GeSi15 (P3m1) (+1.2% shear strain between [0001] and [11-20]) was studied in PBEsol, where its mean distance to the nearest neighbour equals 2.351 Å, its shortest distance from Ge to its first shell of neighbours equals 2.367 Å and its longest distance from Ge to its first shell of neighbours equals 2.408 Å.
Within PBEsol, Nb$_6$CoCu (Pm$\bar{3}$) (on the lattice of Mo6CoCu) is found to have a mean distance to the nearest neighbour of 2.465 Å and a mean distance from the Nb site to its 14 nearest neighbours of 2.814 Å.
Within PBE, ordered CdS$_{0.75}$Se$_{0.25}$ (P$\bar{4}$3m) (+2% uniaxial strain along [110], other dimensions held) is found to have a mean distance to the nearest neighbour of 2.602 Å, a shortest distance from Cd to its first shell of neighbours of 2.591 Å and a longest distance from Cd to its first shell of neighbours of 2.681 Å.
AuCuSn2 (Pmma) (+1.5% shear strain between [100] and [001]) was studied in PBEsol, where its mean distance to the nearest neighbour equals 2.668 Å, its shortest distance from Au to its first shell of neighbours equals 2.664 Å and its longest distance from Au to its first shell of neighbours equals 2.924 Å.
CoF$_2$ (P4$_2$/mnm) (+4.5% shear strain between [100] and [001]) was studied in PBEsol, where its mean distance to the nearest neighbour equals 1.977 Å, its shortest distance from Co to its first shell of neighbours equals 1.977 Å and its longest distance from Co to its first shell of neighbours equals 2.063 Å.
Within PBEsol, ordered W$_{0.5}$Mo$_{0.5}$Si$_2$ (C2/m) (+2% biaxial strain in the (001) plane, other dimensions held) is found to have a mean distance to the nearest neighbour of 2.619 Å, a shortest distance from W to its first shell of neighbours of 2.625 Å and a longest distance from W to its first shell of neighbours of 2.667 Å.
A nanosheet of BiSbSe$_3$ (+2.4% biaxial strain in its plane) was studied in PBEsol, where its mean distance to the nearest neighbour equals 2.868 Å, its height between the outermost atoms equals 6.739 Å, its shortest distance from Bi to its first shell of neighbours equals 2.856 Å and its longest distance from Bi to its first shell of neighbours equals 3.066 Å.
gamma-GaSe (+2% biaxial strain in the (0001) plane, other dimensions held) was studied in PBE+D3(BJ), where its mean distance to the nearest neighbour equals 2.482 Å, its shortest distance from Ga to its first shell of neighbours equals 2.459 Å and its longest distance from Ga to its first shell of neighbours equals 2.506 Å.
Within rev-vdW-DF2, AuTlO$_2$ (P4mm) (remark: doubtful) is found to have a mean distance to the nearest neighbour of 2.237 Å.
Within PBEsol, Ta$_2$O$_5$ (Pmm2) (+3% biaxial strain in the (001) plane, other dimensions held) is found to have a mean distance to the nearest neighbour of 1.965 Å, a shortest distance from Ta to its first shell of neighbours of 1.929 Å and a longest distance from Ta to its first shell of neighbours of 2.582 Å.
WTi$_3$S$_3$Se$_5$ (Pm) (+2.25% biaxial strain in the (001) plane, other dimensions held) was studied in PBE+D3(BJ), where its mean distance to the nearest neighbour equals 2.473 Å, its shortest distance from S to its first shell of neighbours equals 2.404 Å and its longest distance from S to its first shell of neighbours equals 2.489 Å.
Ti2PdZn (P4/mmm) (+2% biaxial strain in the (001) plane, other dimensions held) was studied in PBEsol, where its mean distance to the nearest neighbour equals 2.737 Å, its shortest distance from Zn to its first shell of neighbours equals 2.735 Å and its longest distance from Zn to its first shell of neighbours equals 3.263 Å.
Within LDA, Pb$_2$HfTiO$_6$ (P4mm) (+3% biaxial strain in the (001) plane, other dimensions held) is found to have a mean distance to the nearest neighbour of 2.055 Å, a shortest distance from O to its first shell of neighbours of 1.752 Å and a longest distance from O to its first shell of neighbours of 2.158 Å.
Pd$_3$Cu (Cmmm) (on the lattice of Ni3Cu) was studied in PBEsol, where its mean distance to the nearest neighbour equals 2.456 Å and its mean distance from the Pd site to its 12 nearest neighbours equals 2.464 Å.
ordered Zr$_{0.125}$Ti$_{0.875}$Si (Amm2) (-2.4% biaxial strain in the (100) plane, other dimensions held) was studied in PBEsol, where its mean distance to the nearest neighbour equals 2.562 Å, its shortest distance from Si to its first shell of neighbours equals 2.507 Å and its longest distance from Si to its first shell of neighbours equals 3.007 Å.
Within LDA, InGa$_2$Sb$_3$ (Imm2) is found to have a mean distance to the nearest neighbour of 2.649 Å, a lattice constant a of 4.377 Å, a lattice constant b of 13.13 Å, a lattice constant c of 6.194 Å and a mean distance from the Sb site to its 4 nearest neighbours of 2.683 Å.